Computed values

With MACE-MPA-0 (machine-learned potential), we obtain for WHfS3Te (P3m1) (remark: doubtful: it includes the strain energy of another functional's geometry) a formation energy of -0.70 eV per atom.